With DFT (PBEsol), we obtain for Ruddlesden-Popper Sr₃Ti₂O₇ with 1 Al and 1 Nb substituting for Ti per 2 formula units (lowest arrangement found, stress-free, space group Amm2, the ideal Ruddlesden-Popper cell's axes a ≤ b) (remark: the same calculation in r2SCAN+rVV10 missed its lab check) a wavenumber of the soft transverse optical phonon polarised along a of 131 cm^-1, a soft-mode frequency (E ∥ b) of 131 cm^-1, a wavenumber of the soft transverse optical phonon polarised along c of 189 cm^-1, a relative weight of the soft mode in the phonon part of the permittivity (E ∥ a) of 0.17, a soft-mode share of the b-axis lattice permittivity of 0.17 and a soft-mode fraction of the ionic dielectric constant along c of 0.31.
With DFT-LDA, we obtain for a cell of 16 MgO formula units in the NaCl structure with 2 Be substituting for Mg (one quasi-random cell, (001) film at +1% biaxial strain, space group P1, pseudocubic axes a ≤ b) (remark: the same calculation in r2SCAN+rVV10 missed its lab check; r2SCAN+rVV10 missed a lab check of how strain shifts anatase's soft mode) a wavenumber of the soft transverse optical phonon polarised along a of 447 cm^-1, a soft-mode frequency (E ∥ b) of 392 cm^-1, a wavenumber of the soft transverse optical phonon polarised along c of 450 cm^-1, a relative weight of the soft mode in the phonon part of the permittivity (E ∥ a) of 0.06, a soft-mode share of the b-axis lattice permittivity of 0.31 and a soft-mode fraction of the ionic dielectric constant along c of 0.11.
With DFT-LDA, we obtain for TiO₂ in its rutile form ((110) film strained 25% of the way to the lattice of IrO2, space group P42/mnm, the ideal rutile cell's axes a ≤ b) (remark: the same calculation in r2SCAN+rVV10 missed its lab check; functionals disagree on whether it's polar; r2SCAN+rVV10 missed a lab check of how strain shifts anatase's soft mode; undoped rutile TiO2 comes out much too soft) a wavenumber of the soft transverse optical phonon polarised along a of 108 cm^-1, a soft-mode frequency (E ∥ b) of 108 cm^-1, a wavenumber of the soft transverse optical phonon polarised along c of 59 cm^-1, a relative weight of the soft mode in the phonon part of the permittivity (E ∥ a) of 0.50, a soft-mode share of the b-axis lattice permittivity of 0.50 and a soft-mode fraction of the ionic dielectric constant along c of 0.99.
Calculations on perovskite (SrTiO₃)_8 containing 1 substitutional Si at Ti positions (stress-free, space group R-3, pseudocubic axes a ≤ b ≤ c) with r2SCAN+rVV10 (remark: this method missed its lab check; omits the quantum motion that keeps real SrTiO3 non-polar) yield a wavenumber of the soft transverse optical phonon polarised along a of 74 cm^-1, a soft-mode frequency (E ∥ b) of 74 cm^-1, a wavenumber of the soft transverse optical phonon polarised along c of 74 cm^-1, a relative weight of the soft mode in the phonon part of the permittivity (E ∥ a) of 0.24, a soft-mode share of the b-axis lattice permittivity of 0.24 and a soft-mode fraction of the ionic dielectric constant along c of 0.24.
Calculations on TiO₂ in the anatase structure with 1 O vacancy accompanying 2 O-site N per 8 formula units (lowest arrangement found, stress-free, space group C2/m, the ideal anatase cell's axes a ≤ b) with r2SCAN+rVV10 (remark: this method missed its lab check) yield a wavenumber of the soft transverse optical phonon polarised along a of 288 cm^-1, a soft-mode frequency (E ∥ b) of 53 cm^-1, a wavenumber of the soft transverse optical phonon polarised along c of 341 cm^-1, a relative weight of the soft mode in the phonon part of the permittivity (E ∥ a) of 0.46, a soft-mode share of the b-axis lattice permittivity of 0.21 and a soft-mode fraction of the ionic dielectric constant along c of 0.37.
With DFT (PBEsol), we obtain for rutile TiO2 with 1 Hf for Ti in 8 formula units ((110) film clamped to the lattice of MoO2, space group Cm, the ideal rutile cell's axes a ≤ b) (remark: the same calculation in r2SCAN+rVV10 missed its lab check; for one orientation of the dopants; the cell is polar, so this may be a frozen ferroelectric's response; r2SCAN+rVV10 missed a lab check of how strain shifts anatase's soft mode; undoped rutile TiO2 comes out much too soft) a wavenumber of the soft transverse optical phonon polarised along a of 163 cm^-1, a soft-mode frequency (E ∥ b) of 163 cm^-1, a wavenumber of the soft transverse optical phonon polarised along c of 127 cm^-1, a relative weight of the soft mode in the phonon part of the permittivity (E ∥ a) of 0.61, a soft-mode share of the b-axis lattice permittivity of 0.61 and a soft-mode fraction of the ionic dielectric constant along c of 0.13.
Calculations on an anatase TiO₂ supercell of 16 formula units containing 1 substitutional Be (Ti site) and 1 interstitial Be (lowest arrangement found, stress-free, space group P1, the ideal anatase cell's axes a ≤ b) with DFT-LDA (remark: the same calculation in r2SCAN+rVV10 missed its lab check; the cell is polar, so this may be a frozen ferroelectric's response) yield a wavenumber of the soft transverse optical phonon polarised along a of 252 cm^-1, a soft-mode frequency (E ∥ b) of 237 cm^-1, a wavenumber of the soft transverse optical phonon polarised along c of 347 cm^-1, a relative weight of the soft mode in the phonon part of the permittivity (E ∥ a) of 0.10, a soft-mode share of the b-axis lattice permittivity of 0.33 and a soft-mode fraction of the ionic dielectric constant along c of 0.24.
Calculations on the perovskite polymorph of CaHfO₃ (stress-free, space group Pnma, pseudocubic axes a ≤ b ≤ c) with DFT-LDA (remark: the same calculation in r2SCAN+rVV10 missed its lab check) yield a wavenumber of the soft transverse optical phonon polarised along a of 86 cm^-1, a soft-mode frequency (E ∥ b) of 186 cm^-1, a wavenumber of the soft transverse optical phonon polarised along c of 186 cm^-1, a relative weight of the soft mode in the phonon part of the permittivity (E ∥ a) of 0.29, a soft-mode share of the b-axis lattice permittivity of 0.27 and a soft-mode fraction of the ionic dielectric constant along c of 0.27.
Calculations on a rutile TiO₂ supercell (8 formula units) containing 1 oxygen vacancy and 2 Al substituting for Ti (lowest arrangement found, (110) film at -1% biaxial strain, space group Cm, the ideal rutile cell's axes a ≤ b) with DFT-LDA (remark: the same calculation in r2SCAN+rVV10 missed its lab check; r2SCAN+rVV10 missed a lab check of how strain shifts anatase's soft mode; undoped rutile TiO2 comes out much too soft) yield a wavenumber of the soft transverse optical phonon polarised along a of 272 cm^-1, a soft-mode frequency (E ∥ b) of 272 cm^-1, a wavenumber of the soft transverse optical phonon polarised along c of 178 cm^-1, a relative weight of the soft mode in the phonon part of the permittivity (E ∥ a) of 0.15, a soft-mode share of the b-axis lattice permittivity of 0.15 and a soft-mode fraction of the ionic dielectric constant along c of 0.26.
With r2SCAN+rVV10, we obtain for the perovskite polymorph of KTaO₃ ((001) film at 0% biaxial strain, space group Pm-3m, pseudocubic axes a ≤ b) (remark: this method missed its lab check; r2SCAN+rVV10 missed a lab check of how strain shifts anatase's soft mode; the soft mode is very sensitive to the pseudopotentials) a wavenumber of the soft transverse optical phonon polarised along a of 87 cm^-1, a soft-mode frequency (E ∥ b) of 87 cm^-1, a wavenumber of the soft transverse optical phonon polarised along c of 89 cm^-1, a relative weight of the soft mode in the phonon part of the permittivity (E ∥ a) of 0.96, a soft-mode share of the b-axis lattice permittivity of 0.96 and a soft-mode fraction of the ionic dielectric constant along c of 0.95.
Calculations on Ruddlesden-Popper Ba2ZrO4 ((001) film at +2% biaxial strain, space group P42/ncm, the ideal Ruddlesden-Popper cell's axes a ≤ b) with DFT (PBEsol) (remark: the same calculation in r2SCAN+rVV10 missed its lab check; r2SCAN+rVV10 missed a lab check of how strain shifts anatase's soft mode) yield a wavenumber of the soft transverse optical phonon polarised along a of 94 cm^-1, a soft-mode frequency (E ∥ b) of 94 cm^-1, a wavenumber of the soft transverse optical phonon polarised along c of 153 cm^-1, a relative weight of the soft mode in the phonon part of the permittivity (E ∥ a) of 0.39, a soft-mode share of the b-axis lattice permittivity of 0.39 and a soft-mode fraction of the ionic dielectric constant along c of 0.46.
Calculations on a rutile-type TiO₂–SiO₂ superlattice with (100) interfaces (5 and 1 cation planes in turn, stress-free, space group P2/m, the ideal rutile cell's axes) with r2SCAN+rVV10 (remark: this method missed its lab check; undoped rutile TiO2 comes out much too soft) yield a wavenumber of the soft transverse optical phonon polarised along a of 156 cm^-1, a soft-mode frequency (E ∥ b) of 156 cm^-1, a wavenumber of the soft transverse optical phonon polarised along c of 144 cm^-1, a relative weight of the soft mode in the phonon part of the permittivity (E ∥ a) of 0.25, a soft-mode share of the b-axis lattice permittivity of 0.15 and a soft-mode fraction of the ionic dielectric constant along c of 0.60.
Calculations on Hf-substituted Ruddlesden-Popper Sr₂TiO₄ (1 Hf on Ti sites per 4 f.u.) (stress-free, space group P4/m, the ideal Ruddlesden-Popper cell's axes a ≤ b) with DFT (PBEsol) (remark: the same calculation in r2SCAN+rVV10 missed its lab check) yield a wavenumber of the soft transverse optical phonon polarised along a of 60 cm^-1, a soft-mode frequency (E ∥ b) of 60 cm^-1, a wavenumber of the soft transverse optical phonon polarised along c of 206 cm^-1, a relative weight of the soft mode in the phonon part of the permittivity (E ∥ a) of 0.24, a soft-mode share of the b-axis lattice permittivity of 0.24 and a soft-mode fraction of the ionic dielectric constant along c of 0.18.
Calculations on a perovskite SrHfO₃ supercell of 8 formula units with 2 Sr replaced by La and another 1 Sr removed (lowest arrangement found, stress-free, space group Pm, pseudocubic axes a ≤ b ≤ c) with r2SCAN+rVV10 (remark: this method missed its lab check) yield a wavenumber of the soft transverse optical phonon polarised along a of 130 cm^-1, a soft-mode frequency (E ∥ b) of 248 cm^-1, a wavenumber of the soft transverse optical phonon polarised along c of 225 cm^-1, a relative weight of the soft mode in the phonon part of the permittivity (E ∥ a) of 0.11, a soft-mode share of the b-axis lattice permittivity of 0.10 and a soft-mode fraction of the ionic dielectric constant along c of 0.16.
Calculations on perovskite SrTiO3 with 1 Hf for Ti in 4 formula units (stress-free, space group P1, pseudocubic axes a ≤ b ≤ c) with DFT-LDA (remark: the same calculation in r2SCAN+rVV10 missed its lab check; the cell is polar, so this may be a frozen ferroelectric's response; its symmetry isn't settled; omits the quantum motion that keeps real SrTiO3 non-polar) yield a wavenumber of the soft transverse optical phonon polarised along a of 28 cm^-1, a soft-mode frequency (E ∥ b) of 71 cm^-1, a wavenumber of the soft transverse optical phonon polarised along c of 38 cm^-1, a relative weight of the soft mode in the phonon part of the permittivity (E ∥ a) of 0.15, a soft-mode share of the b-axis lattice permittivity of 0.17 and a soft-mode fraction of the ionic dielectric constant along c of 0.12.
With DFT (PBEsol), we obtain for a (001) SrTiO₃/BaZrO₃ perovskite SL (3 and 1 cation planes in turn, stress-free, space group Pc, pseudocubic axes a ≤ b) (remark: the same calculation in r2SCAN+rVV10 missed its lab check; the cell is polar, so this may be a frozen ferroelectric's response; omits the quantum motion that keeps real SrTiO3 non-polar) a wavenumber of the soft transverse optical phonon polarised along a of 131 cm^-1, a soft-mode frequency (E ∥ b) of 131 cm^-1, a wavenumber of the soft transverse optical phonon polarised along c of 149 cm^-1, a relative weight of the soft mode in the phonon part of the permittivity (E ∥ a) of 0.11, a soft-mode share of the b-axis lattice permittivity of 0.11 and a soft-mode fraction of the ionic dielectric constant along c of 0.33.
Calculations on a rutile-type TiO₂–ZrO₂ superlattice with (001) interfaces (1 and 1 cation planes in turn, stress-free, space group Cmc21, the ideal rutile cell's axes a ≤ b) with DFT-LDA (remark: the same calculation in r2SCAN+rVV10 missed its lab check; the cell is polar, so this may be a frozen ferroelectric's response; undoped rutile TiO2 comes out much too soft) yield a wavenumber of the soft transverse optical phonon polarised along a of 184 cm^-1, a soft-mode frequency (E ∥ b) of 184 cm^-1, a wavenumber of the soft transverse optical phonon polarised along c of 54 cm^-1, a relative weight of the soft mode in the phonon part of the permittivity (E ∥ a) of 0.40, a soft-mode share of the b-axis lattice permittivity of 0.40 and a soft-mode fraction of the ionic dielectric constant along c of 0.24.
Calculations on perovskite SrHfO3 with 1 Al for Hf and 1 Nb for Hf in 8 formula units (lowest arrangement found, stress-free, space group P-1, pseudocubic axes a ≤ b ≤ c) with DFT-LDA (remark: the same calculation in r2SCAN+rVV10 missed its lab check) yield a wavenumber of the soft transverse optical phonon polarised along a of 63 cm^-1, a soft-mode frequency (E ∥ b) of 63 cm^-1, a wavenumber of the soft transverse optical phonon polarised along c of 63 cm^-1, a relative weight of the soft mode in the phonon part of the permittivity (E ∥ a) of 0.14, a soft-mode share of the b-axis lattice permittivity of 0.32 and a soft-mode fraction of the ionic dielectric constant along c of 0.16.
With r2SCAN+rVV10, we obtain for Ruddlesden-Popper Sr2TiO4 ((001) film at -1% biaxial strain, space group I4/mmm, the ideal Ruddlesden-Popper cell's axes a ≤ b) (remark: this method missed its lab check; r2SCAN+rVV10 missed a lab check of how strain shifts anatase's soft mode) a wavenumber of the soft transverse optical phonon polarised along a of 166 cm^-1, a soft-mode frequency (E ∥ b) of 166 cm^-1, a wavenumber of the soft transverse optical phonon polarised along c of 220 cm^-1, a relative weight of the soft mode in the phonon part of the permittivity (E ∥ a) of 0.51, a soft-mode share of the b-axis lattice permittivity of 0.51 and a soft-mode fraction of the ionic dielectric constant along c of 0.31.
With DFT (PBEsol), we obtain for anatase TiO₂ co-doped with 1 In and 1 Ta on Ti sites per 8 formula units (lowest arrangement found, stress-free, space group P2, the ideal anatase cell's axes a ≤ b) (remark: the same calculation in r2SCAN+rVV10 missed its lab check; functionals disagree on whether it's polar; the cell is polar, so this may be a frozen ferroelectric's response; its symmetry isn't settled) a wavenumber of the soft transverse optical phonon polarised along a of 34 cm^-1, a soft-mode frequency (E ∥ b) of 34 cm^-1, a wavenumber of the soft transverse optical phonon polarised along c of 34 cm^-1, a relative weight of the soft mode in the phonon part of the permittivity (E ∥ a) of 0.39, a soft-mode share of the b-axis lattice permittivity of 0.39 and a soft-mode fraction of the ionic dielectric constant along c of 0.16.
With r2SCAN+rVV10, we obtain for rutile TiO2 with 1 Al for Ti and 1 F for O in 8 formula units (lowest arrangement found, (110) film at +2% biaxial strain, space group P1, the ideal rutile cell's axes a ≤ b) (remark: this method missed its lab check; the cell is polar, so this may be a frozen ferroelectric's response; r2SCAN+rVV10 missed a lab check of how strain shifts anatase's soft mode; undoped rutile TiO2 comes out much too soft) a wavenumber of the soft transverse optical phonon polarised along a of 64 cm^-1, a soft-mode frequency (E ∥ b) of 64 cm^-1, a wavenumber of the soft transverse optical phonon polarised along c of 64 cm^-1, a relative weight of the soft mode in the phonon part of the permittivity (E ∥ a) of 0.22, a soft-mode share of the b-axis lattice permittivity of 0.13 and a soft-mode fraction of the ionic dielectric constant along c of 0.47.
Calculations on a rutile TiO₂ supercell (8 formula units) containing 1 oxygen vacancy and 2 Sc substituting for Ti (lowest arrangement found, (101) film clamped to the lattice of MoO2, space group P1, the ideal rutile cell's axes) with DFT-LDA (remark: the same calculation in r2SCAN+rVV10 missed its lab check; r2SCAN+rVV10 missed a lab check of how strain shifts anatase's soft mode; undoped rutile TiO2 comes out much too soft) yield a wavenumber of the soft transverse optical phonon polarised along a of 200 cm^-1, a soft-mode frequency (E ∥ b) of 200 cm^-1, a wavenumber of the soft transverse optical phonon polarised along c of 266 cm^-1, a relative weight of the soft mode in the phonon part of the permittivity (E ∥ a) of 0.17, a soft-mode share of the b-axis lattice permittivity of 0.11 and a soft-mode fraction of the ionic dielectric constant along c of 0.22.
Calculations on perovskite (SrTiO₃)_4 containing 3 substitutional Ba at Sr positions (lowest arrangement found, (110) film at -2% biaxial strain, space group Pmm2, pseudocubic axes a ≤ b) with r2SCAN+rVV10 (remark: this method missed its lab check; for one orientation of the dopants; the cell is polar, so this may be a frozen ferroelectric's response; r2SCAN+rVV10 missed a lab check of how strain shifts anatase's soft mode; omits the quantum motion that keeps real SrTiO3 non-polar) yield a wavenumber of the soft transverse optical phonon polarised along a of 191 cm^-1, a soft-mode frequency (E ∥ b) of 191 cm^-1, a wavenumber of the soft transverse optical phonon polarised along c of 114 cm^-1, a relative weight of the soft mode in the phonon part of the permittivity (E ∥ a) of 0.17, a soft-mode share of the b-axis lattice permittivity of 0.17 and a soft-mode fraction of the ionic dielectric constant along c of 0.17.
Calculations on perovskite CaTiO₃:Al,Ta (1 Al_Ti + 1 Ta_Ti per 8 f.u.) (lowest arrangement found, stress-free, space group P-1, pseudocubic axes a ≤ b ≤ c) with r2SCAN+rVV10 (remark: this method missed its lab check) yield a wavenumber of the soft transverse optical phonon polarised along a of 82 cm^-1, a soft-mode frequency (E ∥ b) of 82 cm^-1, a wavenumber of the soft transverse optical phonon polarised along c of 77 cm^-1, a relative weight of the soft mode in the phonon part of the permittivity (E ∥ a) of 0.23, a soft-mode share of the b-axis lattice permittivity of 0.54 and a soft-mode fraction of the ionic dielectric constant along c of 0.60.